First-principles data

According to DFT (LDA), a neutral N vacancy (site 3 of 6) in Sc4In3AlN8 in Pmm2 (32-atom cell) (remark: doubtful) has a cell spin magnetic moment of 0.000 μ_B and a largest on-site spin moment of 0.000 μ_B.

At the hybrid DFT (HSE06) level, neutral antisite iodine on the palladium sublattice in PdRb₂I₆ in I4/m, #87 (cell size N_atoms = 36) (remark: doubtful) shows a cell spin magnetic moment of 1 μ_B.